Task: estimate the r²SCAN result for MgTiPt2 [Fm-3m] (element: Mg).
Answer: average screening-induced shift of the magnesium 2p3/2 level 0.49 eV